First-principles data

- a-InGaZnO (In:Ga:Zn = 5:1:3), O atom (bonded to 2 In and 1 Ga; 1.73 Å from the defect) at an O vacancy holding two H (charge +2; as one H on metal and a hydroxyl; the missing O was bonded to 2 In and 1 Zn; nearest metals In at 2.0 Å, In at 2.1 Å, Zn at 2.3 Å, In at 3.2 Å and Zn at 3.3 Å): r2SCAN (remark: not checked against measurements; a learned potential made the glass; without the cell's charged background, about 0.2 eV higher per unit of positive charge; with the core hole its sign may differ) O 1s binding energy shift in the initial-state approximation, relative to the O mean in the pristine film 0.29 eV, O 1s binding energy shift without final-state effects, relative to the same atom in the absence of the defect 0.45 eV
- a-InGaZnO (In:Ga:Zn = 4:1:1), O atom (bonded to 3 In; 2.64 Å from the defect) at an O vacancy holding one H (charge +1; as H on metal; the missing O was bonded to 1 In and 2 Ga; nearest metals Ga at 1.8 Å, In at 2.3 Å, Ga at 2.7 Å, In at 3.6 Å and In at 3.6 Å): r2SCAN (remark: not checked against measurements; a learned potential made the glass; without the cell's charged background, about 0.2 eV higher per unit of positive charge; with the core hole its sign may differ) O 1s binding energy shift in the initial-state approximation, relative to the O mean in the pristine film 0.15 eV, O 1s binding energy shift without final-state effects, relative to the same atom in the absence of the defect 0.00 eV
- InGaZnO4 in the amorphous state, O atom (bonded to 1 In, 1 Ga and 2 Zn; 2.82 Å from the defect) at an O vacancy holding one H (charge +1; as H on metal; the missing O was bonded to 2 In, 1 Ga and 1 Zn; nearest metals In at 2.0 Å, Zn at 2.1 Å, Ga at 2.2 Å, In at 2.8 Å and Zn at 3.2 Å): r2SCAN (remark: not checked against measurements; a learned potential made the glass; without the cell's charged background, about 0.2 eV higher per unit of positive charge; with the core hole its sign may differ) O 1s binding energy shift in the initial-state approximation, relative to the O mean in the pristine film 0.15 eV, O 1s binding energy shift without final-state effects, relative to the same atom in the absence of the defect 0.14 eV
- amorphous ternary oxide containing indium and zinc in a mole ratio of 2 to 1, O atom (bonded to 4 In; 3.18 Å from the defect) at an O vacancy (charge 0; the missing O was bonded to 3 In; nearest metals In at 1.4 Å, In at 2.1 Å, In at 2.4 Å, In at 3.3 Å and In at 3.3 Å): r2SCAN (remark: not checked against measurements; a learned potential made the glass; with the core hole its sign may differ) O 1s binding energy shift in the initial-state approximation, relative to the O mean in the pristine film 0.28 eV, O 1s binding energy shift without final-state effects, relative to the same atom in the absence of the defect 0.01 eV
- In2O3 in the amorphous state, O atom (bonded to 4 In; 2.53 Å from the defect) at interstitial H (charge -1; as a hydroxyl; nearest metals In at 2.6 Å, In at 2.7 Å, In at 2.7 Å, In at 3.2 Å and In at 3.2 Å): r2SCAN (remark: not checked against measurements; a learned potential made the glass; it may ionize in a larger cell; metals trap two of the electrons, and in HSE06 such forms are almost never as stable as charge +1; includes a lasting rearrangement of the glass; without the cell's charged background, about 0.2 eV higher per unit of positive charge; with the core hole its sign may differ) O 1s binding energy shift in the initial-state approximation, relative to the O mean in the pristine film 0.42 eV, O 1s binding energy shift without final-state effects, relative to the same atom in the absence of the defect 0.63 eV
- amorphous ternary oxide containing indium and zinc in a mole ratio of 1 to 1, O atom (bonded to 3 In and 1 Zn; 2.53 Å from the defect) at interstitial H (charge -1; as H on metal; nearest metals In at 1.8 Å, Zn at 1.9 Å, In at 2.5 Å, In at 2.8 Å and Zn at 2.8 Å): r2SCAN (remark: not checked against measurements; a learned potential made the glass; usually not the lowest form at this charge; without the cell's charged background, about 0.2 eV higher per unit of positive charge; with the core hole its sign may differ) O 1s binding energy shift in the initial-state approximation, relative to the O mean in the pristine film 0.46 eV, O 1s binding energy shift without final-state effects, relative to the same atom in the absence of the defect -0.03 eV
- amorphous In-Ga-Zn oxide (In:Ga:Zn = 2:2:1), O atom (bonded to 2 In, 1 Ga and 1 Zn; to 1 In, 1 Ga and 1 Zn without the defect; 2.41 Å from the defect) at interstitial H (charge -1; as a hydroxyl; nearest metals Zn at 2.2 Å, In at 2.5 Å, In at 2.6 Å, Ga at 2.7 Å and Zn at 2.7 Å): r2SCAN (remark: not checked against measurements; a learned potential made the glass; metals trap two of the electrons, and in HSE06 such forms are almost never as stable as charge +1; includes a lasting rearrangement of the glass; without the cell's charged background, about 0.2 eV higher per unit of positive charge; with the core hole its sign may differ) O 1s binding energy shift in the initial-state approximation, relative to the O mean in the pristine film 0.55 eV, O 1s binding energy shift without final-state effects, relative to the same atom in the absence of the defect 0.16 eV
- amorphous In-Ga-Zn oxide (In:Ga:Zn = 2:1:1), O atom (bonded to 4 In; 3.59 Å from the defect) at an O vacancy holding one H (charge +1; as H on metal; the missing O was bonded to 3 In and 1 Zn; nearest metals Zn at 1.9 Å, In at 2.2 Å, In at 2.4 Å, In at 2.6 Å and In at 3.5 Å): r2SCAN (remark: not checked against measurements; a learned potential made the glass; without the cell's charged background, about 0.2 eV higher per unit of positive charge; with the core hole its sign may differ) O 1s binding energy shift in the initial-state approximation, relative to the O mean in the pristine film 0.40 eV, O 1s binding energy shift without final-state effects, relative to the same atom in the absence of the defect 0.11 eV
- a-InGaZnO (In:Ga:Zn = 1:1:4), O atom (bonded to 1 Ga and 2 Zn; 3.29 Å from the defect) at an O vacancy holding one H (charge +1; as H on metal; the missing O was bonded to 4 Zn; nearest metals Zn at 1.9 Å, Zn at 2.1 Å, Zn at 2.4 Å, Zn at 2.8 Å and Zn at 2.9 Å): r2SCAN (remark: not checked against measurements; a learned potential made the glass; without the cell's charged background, about 0.2 eV higher per unit of positive charge; with the core hole its sign may differ) O 1s binding energy shift in the initial-state approximation, relative to the O mean in the pristine film -0.12 eV, O 1s binding energy shift without final-state effects, relative to the same atom in the absence of the defect 0.08 eV
- amorphous Ga-Zn oxide (Ga:Zn = 5:1), O atom (bonded to 3 Ga; 3.92 Å from the defect) at interstitial H (charge -1; as a hydroxyl; nearest metals Ga at 2.6 Å, Zn at 2.7 Å, Ga at 3.1 Å, Ga at 3.2 Å and Ga at 3.3 Å): r2SCAN (remark: not checked against measurements; a learned potential made the glass; metals trap two of the electrons, and in HSE06 such forms are almost never as stable as charge +1; includes a lasting rearrangement of the glass; without the cell's charged background, about 0.2 eV higher per unit of positive charge; with the core hole its sign may differ) O 1s binding energy shift in the initial-state approximation, relative to the O mean in the pristine film 0.10 eV, O 1s binding energy shift without final-state effects, relative to the same atom in the absence of the defect -0.12 eV
- amorphous ternary oxide containing indium and zinc in a mole ratio of 1 to 3, O atom (bonded to 1 In and 3 Zn; 2.85 Å from the defect) at an O vacancy holding one H (charge -1; as H on metal; the missing O was bonded to 4 Zn; nearest metals Zn at 1.3 Å, Zn at 1.7 Å, Zn at 1.7 Å, Zn at 2.8 Å and In at 3.3 Å): r2SCAN (remark: not checked against measurements; a learned potential made the glass; it may ionize in a larger cell; metals trap two of the electrons, and in HSE06 such forms are almost never as stable as charge +1; includes a lasting rearrangement of the glass; without the cell's charged background, about 0.2 eV higher per unit of positive charge; with the core hole its sign may differ) O 1s binding energy shift in the initial-state approximation, relative to the O mean in the pristine film 0.07 eV, O 1s binding energy shift without final-state effects, relative to the same atom in the absence of the defect -0.10 eV
- a-InGaZnO (In:Ga:Zn = 1:1:2), O atom (bonded to 1 In, 1 Ga and 2 Zn; 2.74 Å from the defect) at an O vacancy holding one H (charge +1; as H on metal; the missing O was bonded to 2 Ga and 1 Zn; nearest metals Ga at 1.7 Å, Ga at 1.9 Å, Zn at 2.0 Å, In at 3.2 Å and Zn at 3.4 Å): r2SCAN (remark: not checked against measurements; a learned potential made the glass; without the cell's charged background, about 0.2 eV higher per unit of positive charge; with the core hole its sign may differ) O 1s binding energy shift in the initial-state approximation, relative to the O mean in the pristine film 0.36 eV, O 1s binding energy shift without final-state effects, relative to the same atom in the absence of the defect 0.10 eV